Task: estimate the binary-encounter-Bethe (BEB) theory on G0W0 levels//ωB97X-D3(BJ) result for gaseous TaOF3 (name: trifluorooxotantalum) (remark: not checked against measurements).
Answer: total electron-impact ionization cross section at 15 eV 0.262 Å², total electron-impact ionization cross section at 20 eV 1.59 Å², total electron-impact ionization cross section at 30 eV 4.24 Å², total electron-impact ionization cross section at 50 eV 7.00 Å², total electron-impact ionization cross section at 70 eV 8.20 Å² and total electron-impact ionization cross section at 100 eV 8.73 Å²

Q: What does binary-encounter-Bethe (BEB) theory on G0W0 levels//ωB97X-D3(BJ) give for gaseous C2HF5 (name: pentafluoroethane) (remark: not checked against measurements)?
A: The total electron-impact ionization cross section at 15 eV is 0.0399 Å², the total electron-impact ionization cross section at 20 eV is 0.853 Å², the total electron-impact ionization cross section at 30 eV is 3.51 Å², the total electron-impact ionization cross section at 50 eV is 6.74 Å², the total electron-impact ionization cross section at 70 eV is 8.20 Å² and the total electron-impact ionization cross section at 100 eV is 8.95 Å².

Task: estimate the binary-encounter-Bethe (BEB) theory on G0W0 levels//ωB97X-D3(BJ) result for gaseous GeF4(OMe2) (name: (dimethyl ether)tetrafluorogermanium) (remark: not checked against measurements).
Answer: total electron-impact ionization cross section at 15 eV 0.245 Å², total electron-impact ionization cross section at 20 eV 2.48 Å², total electron-impact ionization cross section at 30 eV 7.10 Å², total electron-impact ionization cross section at 50 eV 11.9 Å², total electron-impact ionization cross section at 70 eV 13.7 Å² and total electron-impact ionization cross section at 100 eV 14.3 Å²